Computed values

## LaO(O2) (Cmcm)
r2SCAN+rVV10 results
volume: 13.2 Å³/atom

## In4Te3 (Pnnm), interstitial Cl
the study of a defect (r2SCAN+rVV10, against HSE06's band edges) results
defect formation energy (DFE) with EF at the center of the band gap, under defect-favoring growth conditions: 0.90 eV
interstitial formation energy at mid-gap (elemental reference): -1.11 eV